First-principles data

Formula, Symmetry, Functional, Remark, Formation energy per atom [eV per atom]
MnBa₂S₄, "Fmmm, #69", r2SCAN, not the ground state, -1.67
Li₃SbO₄, "P4̄3n, #218", PBEsol, -, -1.72